DFT results

## a-SiO2 terminated by OH at an areal density of 4.1 nm⁻², loss peak (mostly the O-H stretch of hydrogen-bonded OH bonded to Si) in the infrared difference spectrum (after less before, reacting groups only, field normal to the surface, 20 cm-1 line width) of the step O-H* + SiMe3(OMe) → O-SiMe2(OMe)* + CH4, in-plane cell area of 1.5 nm²
r2SCAN+rVV10 results
remark: not checked against measurements; one small patch, and a learned potential made the glass; the product may have lower forms
IR band strength lost per cell, taken as that of one line with the same peak amplitude: 30 km/mol

## NH2/NH-terminated β-Si3N4(0001) (6.0 NH2 nm⁻², 6.0 NH nm⁻²), loss peak (mostly the N-H stretch of hydrogen-bonded NH2 bonded to Hf and Si; the lower in wavenumber of 2 such) in the infrared difference spectrum (after less before, reacting groups only, field normal to the surface, 20 cm-1 line width) of the step N-H* + N-Hf(NH2)3* → (N)2Hf(NH2)2* + NH3 (earlier: HfCl4 binds at N-H and loses Cl as HCl, then NH3 replaces the grafted group's Cl with NH2, releasing HCl (three times)), in-plane cell area of 1.5 nm²
r2SCAN+rVV10 results
remark: not checked against measurements; the product may have lower forms
IR band strength lost per cell, taken as that of one line with the same peak amplitude: 16 km/mol